First-principles data

Ba2CPNI2 (Cm) was studied in DFT-PBEsol, where its me* equals 1.66 m0. cubic CaGeO3 perovskite was studied in DFT-HSE06, where its me* equals 0.24 m0. Within DFT-PBEsol, MgZn3Hg2TeSSe4 (Cm) (1 + 1 superlattice) (remark: doubtful: the gap is so narrow that the bands may be inverted) is found to have a me* of 0.05 m0. Within DFT-r2SCAN, cubic TiFeIrAl (F-43m) (remark: doubtful) is found to have a me* of 0.49 m0.